compound; symmetry; functional; formation energy [eV per atom]; experimental value
C14H16N2O2; C2/c, no. 15; r²SCAN+rVV10; -0.2; -
La3CuAu2; Cmmm, no. 65; r2SCAN; -0.6; -
K3AsO3Se; P2_1/m, no. 11; r2SCAN; -1.7; -
YSbO4; C2/c, no. 15; r2SCAN; -2.6; -
La5Rh2Ge; I4/mcm; r2SCAN; -0.7; -
FrAg2F7; C2/c, no. 15; r2SCAN; -1.6; -
TaZnGaAl; I-4m2, no. 119; r2SCAN; -0.2; -
CeSmO2Cl2; P4mm, no. 99; r²SCAN+U; -3.5; -
TlEuBr3; Cmcm, no. 63; r²SCAN+rVV10; -1.8; -
CaRh4Ge2; P4_2/mnm, no. 136; r2SCAN; -0.6; -
La2Pt4GeP3; P-4m2, no. 115; r2SCAN; -1.1; -
Sr4PBr5; C2/m, no. 12; r²SCAN+rVV10; -2.2; -
Cr3Ni2Rh3; Immm; r2SCAN; -0.1; -
Pr3Ni; Pnma, no. 62; r2SCAN; -0.1; -
NaUO3; R3c; r²SCAN+U; -3.1; NaUO3 (Pnma): formation enthalpy = -360 kcal/mol (298 K)
Sr3Mg4Ag4; Immm; r2SCAN; -0.2; -